{"formula": "OH-terminated α-cristobalite SiO2(101) with 4.9 OH nm⁻² as single silanols", "case": "reaction Ge-O-H* + SiCl4 → Ge-O-SiCl3* + HCl (next cycle's ligand exchange; following O-H* + GeCl4 → O-GeCl3* + HCl and then O-GeCl3* + H2O → O-GeCl2(OH)* + HCl and then O-GeCl2(OH)* + H2O → O-GeCl(OH)2* + HCl and then O-GeCl(OH)2* + H2O → O-Ge(OH)3* + HCl; the grafted Ge is bonded to one O of the surface), 1.63 nm² cell", "xc": "HSE06-D3(BJ)//r²SCAN+rVV10 with a ωB97M-V cluster correction", "remark": "not checked against measurements", "reactant adsorption energy (negative if bound) [eV]": -0.48, "reaction energy from separated reactants to separated products [eV]": -0.54, "ΔE_rxn from separated reactants to products still adsorbed on the surface [eV]": -0.81, "volatile by-product desorption energy [eV]": 0.27}